formula  space group  method  result  experiment
ordered ZnSn0.5Si0.5N2  Pc  Slack's formula on r²SCAN+rVV10's elastic constants  lattice thermal conductivity at 300 K from the Slack model 10.4 W/mK  -
LiCl  F-43m  HSE  calculated minimum direct energy gap 7.45 eV  LiCl (rock-salt, Fm-3m): band gap 9.5 eV (approximate)
GaSiO5B  P21  r²SCAN  net spin moment 0.00 μB/atom  -
Ca3MoO5  Pnma  r²SCAN  highest magnetic moment on any atom 0.89 μB; magnetic polarization J 0.00 T; spin polarization ratio at the Fermi energy (absolute value) 0.00 %; ferromagnetic stabilization energy relative to the lowest competing magnetic order -46 meV per magnetic atom  -